Computed values

## LaSb5O12(0001) surface (space group R-3m), terminated by half a plane of La, with Sb beneath
r2SCAN meta-GGA results
γ_surf: 1.49 J m⁻²

## FeTe2 (iron ditelluride) (space group Pa-3), (100) slab, terminated by half a plane of Fe, with Te beneath
r2SCAN meta-GGA results
γ_surf: 0.42 J m⁻²

## C12H10Dy2O16(100) surface (space group P-1), H-terminated, with H, HO (out of DyCHO3), O (out of HO), H (out of HO), O, DyCO2 (out of DyCHO3), H and 2 C beneath
r2SCAN+rVV10 results
γ_surf: 0.46 J m⁻²

## CoNbO4(010) surface (space group C2/m), CoNbO4-terminated, with CoNbO4 beneath
r2SCAN+U results
γ_surf: 1.29 J m⁻²

## YF3 (yttrium trifluoride) (space group P-3c1), (10-10) slab, F-terminated, with YF, F and F beneath
r2SCAN meta-GGA results
γ_surf: 0.83 J m⁻²

## Ba2SmOsO6(111) surface (space group Fm-3m), terminated by half a plane of Sm, with Ba beneath
r2SCAN meta-GGA results
remark: The ionisation energy lies outside the usual range, so it may be wrong
γ_surf: 1.50 J m⁻²

## LaRhAl6 (space group P4/mmm), (001) surface, ending in half a plane of La over Al
r2SCAN meta-GGA results
γ_surf: 1.36 J m⁻²

## Ba2InO3F(001) surface (space group P4/nmm), F-terminated, with Ba beneath
r2SCAN meta-GGA results
γ_surf: 0.36 J m⁻²